| crystal | system | functional | remark | result |
|---|---|---|---|---|
| Si(111) with one Cl bonded to every outermost Si atom | etch step (*Si)2SiCl2 + HCl(g) → (*Si)SiCl3 + *SiH (HCl breaking the Si-Si back bond; once the site has reacted with 1 HCl), 1.15 nm² cell | transition-state theory on HSE06-D3(BJ)//r2SCAN+rVV10 | r2SCAN+rVV10 missed its lab check on barriers; includes the strain of a crowded layer | log10 of the reaction rate per free site (s⁻¹) from the gas at 1 Torr and 25 °C -41.9; log10 of the reaction rate per free site (s⁻¹) from the gas at 1 Torr and 250 °C -22.6; log10 of the reaction rate per free site (s⁻¹) from the gas at 1 Torr and 600 °C -12.2; log10 k (k in s⁻¹) at 25 °C, starting from the adsorbed state -35.8; log10 k (k in s⁻¹) at 250 °C, starting from the adsorbed state -15.6 |
| α-cristobalite SiO2(101) with 4.9 single silanols per nm² | reaction O-Hf(C5H5)(NMe2)2* + NH2 → O-Hf(C5H5)(NMe2)(NMeCH2)* + NH3 (hydrogen abstraction by a radical; following O-H* + HfCp(NMe2)3 → O-Hf(C5H5)(NMe2)2* + HNMe2; the grafted Hf is bonded to one O of the surface), 1.63 nm² cell | transition-state theory on ωB97M-V//r2SCAN+rVV10 | not checked against measurements; depends on whether the radical takes a hydrogen bond | log10 of the reaction rate per free site in s⁻¹ from the gas at 1 Torr and 100 °C 1.2; log10 of the reaction rate per free site in s⁻¹ from the gas at 1 Torr and 200 °C 1.6; log10 of the reaction rate per free site in s⁻¹ from the gas at 1 Torr and 300 °C 1.9; log10 of the reaction rate per free site in s⁻¹ from the gas at 1 Torr and 400 °C 2.1 |